Calculations on HfLi2Cs2Se4 (C222) with PET-MAD-S 1.6 (machine-learned potential) yield a bulk modulus of 18 GPa.

Experimentally, MgF2 (P42/mnm) has a band gap of 12.2 eV. Calculations on MgF2 (Pbcn) with GW (G₀W₀@r²SCAN) yield a computed band gap of 12.15 eV.

With DFT-PBEsol, we obtain for Al2Pd4TiSc (P4/mmm) a density of states within about 0.2 eV of the Fermi level of 0.587 states/eV per atom.

With DFT-HSE06, we obtain for CaZn3Al4 (P4/mmm) a density of states within about 0.2 eV of the Fermi level of 0.306 states/eV per atom.

With PBEsol+U+D3(BJ)-ATM, we obtain for Li2CdBr4 (P-42m) an elastic Debye temperature of 140.3 K.

Calculations on AlInTe3 (P21/m) with DFT-r2SCAN yield a mean distance from the In site to its 6 nearest neighbours of 3.071 Å.

Calculations on AuPtSr2N (P4/mmm) with SCAN+rVV10 yield a density of states within about 0.2 eV of the Fermi level of 0.358 states/eV per atom.

Calculations on AuInPd2 (P4mm) with DFT-PBEsol yield a volume of 16.6 Å³ per atom.

Calculations on Nb2ZrHfGe2 (I4mm) with DFT (LDA) yield a volume of 17.5 Å³ per atom.

With SCAN+rVV10, we obtain for ZnTe (F-43m) (shear strain of +1.5% between the [001] and [110] directions) an energy relative to the unstrained cell of 0.788 meV/atom and a shear stress of 0.551 GPa.

With DFT-r2SCAN, we obtain for AgK2Cs3Sb2 (R-3m) (-3% equibiaxial strain in (0001)) (remark: without LO-TO splitting) a highest zone-center phonon frequency of 175 cm⁻¹.

Calculations on MgNi4Sb (C2/m) with SOGGA yield a formation energy of -0.13 eV per atom.

With DFT (LDA), we obtain for Ca3SSe2 (Immm) (remark: doubtful) a mean electron effective mass of 0.37 electron masses.

Calculations on RuTiHfN3 (I4mm) with MACE-MPA-0 (machine-learned potential) yield a formation energy of -1.07 eV per atom.

With DFT-PBEsol, we obtain for GeSi7C8 (P-4m2) a lowest optical phonon at the zone centre (negative if imaginary) of 134.9 cm⁻¹.

Calculations on V3HfP2 (I4mm) (+1.5% equibiaxial strain in (110)) with r²SCAN+SOC yield a volume of 14.3 Å³ per atom.